First-principles data

Compound, Symmetry, System, Method, Remark, Result
Cd3Zn4Te7, #160, "neutral tellurium vacancy defect (v_Te) (site 6 of 7), vs. pure elements, 42 atoms/cell", PBEsol, -, energy of formation 2.35 eV
ZnO, P3m1, "neutral H interstitial, 30-atom cell, O-rich", PBEsol, -, energy of formation 1.11 eV
Ta3Ru, #123, -, mBEEF, -, density of states N(E) averaged over approximately E_F ± 0.4 eV 0.545 states/eV per atom
AgGaP2SeS5, #1, -, MACE-MPA-0+D3(BJ) (machine-learned potential), -, formation energy per atom -0.38 eV per atom
LiAlSe2, I-42d, -, HSE06, -, mass density 3.442 g/cc; mean nearest-neighbour distance 2.434 angstrom; unit cell dimension a 5.863 angstrom; c-axis length 10.77 angstrom; mean bond length at the Se site for 4-fold coordination 2.474 angstrom
scheelite LuVO4, -, "substitutional cadmium on the vanadium site (Cd_V), 1-in-4 replacement", r2SCAN, -, total spin moment per cell 3 μ_B; max. atomic spin moment m_s 0.712 μ_B
Ca3Pd4Al4, I-42m, "neutral Pd vacancy, 33-atom cell, from the pure elements", r2SCAN+D3(BJ), -, energy of formation 1.86 eV
Hf2Pd3Ag, #99, -, PET-OMat-S (machine-learned potential), -, atomic volume 17.5 Å3/atom
Ge3Si11C2, #1, "substitutional phosphorus on the carbon site (P_C) (next to 4 Si), 1-in-4 replacement", LDA, -, density of states N(E) averaged over approximately E_F ± 0.4 eV 0.138 states/eV per atom
A15 Nb3Pt, #223, "substitutional magnesium on the platinum site (Mg_Pt), 1-in-8 replacement", HSE12s, -, density of states N(E) averaged over approximately E_F ± 0.4 eV 0.766 states/eV per atom
TiNb2(001) slab, #139, slab thickness = 9.6 Å, HSEsol, doubtful: it includes the strain energy of another functional's geometry, surface energy γ 2.67 J/m²
AlPO4, Cmcm, "Ge substituting for P, 1 in 8", r2SCAN, -, total spin moment per cell 1 μ_B; max. atomic spin moment m_s 0.292 μ_B
BaRh2In, #194, -, PBEsol, -, density of states N(E) averaged over approximately E_F ± 0.2 eV 0.740 states/eV per atom; modulus of rigidity (Hill average) 26.63 GPa; E_Hill 70.67 GPa; c11 172.2 GPa; c12 85.92 GPa; c13 17.51 GPa
La4Ni3Pb4, #146, "substitutional strontium on the lanthanum site (Sr_La) (7-fold site), 1-in-12 replacement", r2SCAN, -, unit cell dimension a 9.827 angstrom; c-axis length 10.48 angstrom; average of the 7 shortest interatomic distances from the doping site 3.266 angstrom; atomic volume change ΔΩ/Ω_0 0.165 %
CrPd14Te, #123, -, r2SCAN, -, density of states N(E) averaged over approximately E_F ± 0.4 eV 1.174 states/eV per atom; spin polarization near E_F 22.14 %; max. atomic spin moment m_s 3.516 μ_B
La2Ir5Ni5, Pmmm, "Ag substituting for Ir (next to 4 Ir and 4 Ni), 20% Ag", HSE03, -, density of states N(E) averaged over approximately E_F ± 0.4 eV 0.688 states/eV per atom
La6SnP2Se3, #2, "substitutional tellurium on the selenium site (Te_Se) (site 1 of 2), 1-in-9 replacement", PBEsol, -, energy of substitution 1.06 eV
Ti4Ni2P3, #38, -, LDA, -, density of states N(E) averaged over approximately E_F ± 0.4 eV 0.598 states/eV per atom
Ga2AlAsSb2, #8, "substitutional germanium on the aluminum site (Ge_Al), 1-in-6 replacement", r2SCAN, "doubtful: the k-mesh, or the interpolation on it, may be too coarse", atomic volume change ΔΩ/Ω_0 0.893 %
ZrCu2Zn10, #2, "substitutional magnesium on the zinc site (Mg_Zn) (10-fold site), 1-in-20 replacement", SOGGA, doubtful: it includes the strain energy of another functional's geometry, energy of substitution 0.62 eV
Co3In7, #229, "neutral antisite cobalt on the indium sublattice (Co_In) (7-fold site), 40-atom supercell", r2SCAN+rVV10, -, density of states N(E) averaged over approximately E_F ± 0.4 eV 0.501 states/eV per atom; spin polarization near E_F -52.91 %; total spin moment per cell 16.41 μ_B; max. atomic spin moment m_s 2.117 μ_B
ZrTi2O6, #5, "neutral antisite zirconium on the titanium sublattice (Zr_Ti), 36-atom supercell", PBEsol, -, average nearest-neighbor outward relaxation at the defect site 0.137 angstrom; maximum atomic displacement in the host lattice 0.310 angstrom
MnCr2O8, -, "neutral antisite manganese on the chromium sublattice (Mn_Cr) in a sheet, 33-atom supercell", SCAN+rVV10, "doubtful: the run may have ended in a false, metastable or unconverged electronic or spin state", work function 7.81 eV
Sc2AsSb, #123, "substitutional selenium on the arsenic site (Se_As), 1-in-8 replacement", MGGAC, -, density of states N(E) averaged over approximately E_F ± 0.4 eV 0.157 states/eV per atom
CdSn2O2Br2, -, "substitutional nitrogen on the oxygen site (N_O) in a sheet, N doping level: 16.7%", LDA, -, electron affinity (EA) 5.80 eV
Zn2SnSiAs4(100) slab, #121, slab thickness = 14.2 Å, HISS, -, electron affinity (EA) 4.75 eV
Au4In4SnBi3, Pm, -, PBEsol, -, isotropic aggregate V_P 2.673 km/s; S-wave velocity of the polycrystalline material 1.108 km/s; θ_D from the mean sound velocity 127.1 K
CaCoF4(001) slab, #88, slab thickness = 8.2 Å, HSE06, -, electron affinity (EA) 2.19 eV
Mg3Cd3Se2Te4, P3m1, "V substituting for Cd (site 1 of 3), 1 in 9", r2SCAN, -, unit cell dimension a 4.467 angstrom; c-axis length 22.02 angstrom; average of the 4 shortest interatomic distances from the doping site 2.680 angstrom; atomic volume change ΔΩ/Ω_0 -0.813 %
Y2Fe2In, #10, -, HSEsol, -, atomic volume 20.0 Å3/atom
Ni6Zn2Ge(10-10) slab, #189, slab thickness = 5.9 Å, r2SCAN, -, calculated energy band gap 0.00 eV
Cs5AuBr4(110) slab, #139, slab thickness = 14.4 Å, SCAN+rVV10, -, calculated energy band gap 3.51 eV